Computed values

compound & symmetry & case & method & Seebeck coefficient at 600 K and a carrier concentration of 1e+18 cm⁻³ [uV/K] & Seebeck coefficient at 600 K and a carrier concentration of 1e+19 cm⁻³ [uV/K] & Seebeck coefficient at 600 K and a carrier concentration of 1e+20 cm⁻³ [uV/K] & Seebeck coefficient at 600 K and a carrier concentration of 1e+21 cm⁻³ [uV/K] \\
\hline
Li3PS4 & Pmn21 & holes & r²SCAN + SOC & 727 & 529 & 335 & 165 \\